First-principles data

At the r²SCAN+rVV10 shifted to the HSE06 gap level, Mg(NH3)2Br2 (space group Pnma) shows a refractive index in the long-wavelength limit of 1.69, an optical dielectric constant of 2.86, a refractive index at 589 nm of 1.71, a long-wavelength refractive-index anisotropy of 0.023, a Δn(589 nm) of 0.024 and an Abbe no. of 43. At the DFT (r2SCAN) level, NaCuF$_{4}$ (sodium copper fluoride) (space group P2$_{1}$/c, No. 14) shows an atomic volume of 12.2 Å^3/atom.